Calculated properties

NbMoCr2N2 [P4mm] | WC | calculated band-gap energy 0.00 eV
YLu₂TaO₇ [Cmcm] | mBEEF (remark: doubtful: it includes the strain energy of another functional's geometry) | formation energy from the elements -3.67 eV/atom
ordered NbCoGe₀.₅Si₀.₅ [Pmc2₁] | DFT (PBEsol) | formation energy from the elements -0.68 eV/atom
CeIrAl4Ge2 [P4/mmm] | r2SCAN meta-GGA | degree of spin polarisation around EF 64.52 % | highest spin magnetic moment among all atomic sites 1.027 μB
Nb₅Ga₆ [Cmmm] | r2SCAN meta-GGA | V/N 16.4 Å³/atom
IrSn₈ [P-62m] | SG4 | calculated band-gap energy 0.00 eV
PdNi₃B₂ [Fmm2], uniaxial strain ε = +2% along [100] | HSE06 hybrid DFT | calculated band-gap energy 0.00 eV
Fe3InSn2 [P6/mmm] | mTASK | magnetic moment 0.00 μB per atom